First-principles data

AuPd₂Fe (110) surface (P4/mmm), 7.8 Å film; rMS-RPBEl; total magnetic moment per atom: 0.96 μ_B/atom
Pt₂SbSe₃ (P3̄); r2SCAN; cell length a: 7.684 Å; length of lattice vector c: 5.045 Å